DFT results

When Au replacing Ta in baddeleyite-type TaNO (1-in-8 replacement) is calculated with HSE06, the substitution energy E_sub is 11.53 eV. We ran BLYP on Cu substituting for Ag in NaAg3S2 (space group Fd-3m) (1 in 12) (remark: doubtful: it includes the strain energy of another functional's geometry) and found that its substitution energy E_sub is -0.19 eV. We ran HSE06 on Ti replacing Nb (site 3 of 3) in Nb-Au compound Nb₇Au (space group P4/mmm, #123) (1-in-28 replacement) and found that its substitution energy E_sub is -0.13 eV. We ran r2SCAN+D3(BJ) on P replacing Se (site 4 of 6) in ordered PtSe₁.₂Te₀.₈ (space group P3m1, #156) (1-in-18 replacement) and found that its substitution energy E_sub is 0.08 eV.